(N2H5)(H2PO4) (No. 19) by r²SCAN+rVV10 -> hole effective mass along b 7.9 mₑ, a-axis hole mass mh,a 13 mₑ, c-axis hole effective mass 34 mₑ